Simulation summary

1. trigonal Ga₂SeS (space group P3m1, No. 156): PBE+D3(BJ) lattice parameter a 3.695 Å, cell length c 31.26 Å, density 4.502 g/cm³, average nearest-neighbor distance ⟨dNN⟩ 2.417 Å, d_min(S–first shell) 2.380 Å, d_max from S to its first coordination shell 2.380 Å